compound  functional  remark  interfacial energy of the grain boundary [J/m²]  area-normalised excess volume [Å]
the Σ49 (853)[-111] symmetric tilt grain boundary in bcc Mo  r²SCAN  this method missed its lab check  1.956  0.23